First-principles data

[r²SCAN] BaGd₂S₄ in Pnma, #62: density = 5.21 g/cm³, energy above competing phases = -65 meV/atom, cohesive energy = 5.56 eV/atom; vs observed: density = 5.13 g/cm³ (CaFe2O4 type, pycnometry)